## orthorhombic RhMn2B2 (space group #65), under +1.5% shear between [010] and [001]
PBEsol results
density of states within about 0.2 eV of the Fermi energy: 0.786 states/eV per atom
spin polarisation of the electronic states near the Fermi level: 23.17 %
max. atomic spin moment ms: 1.720 Bohr magnetons
total energy per atom referenced to zero strain: 1.041 meV/atom
shear stress: 2.397 GPa

## Lu6N3S2O (space group C2/m)
LDA results
density of states within about 0.4 eV of the Fermi energy: 0.253 states/eV per atom

## trigonal Al4In2P3As3 (space group #156)
PET-OMAD-S (machine-learned potential) results
softest optical mode frequency at q = 0 (negative if unstable): 33.75 1/cm

## zircon scandium vanadate
r²SCAN+D3(BJ)-ATM results
softest optical mode frequency at q = 0 (negative if unstable): 99.51 1/cm
direction-averaged optical dielectric constant: 4.671
orientationally averaged refractive index in the long-wavelength limit: 2.161
birefringence (ne − no): 0.186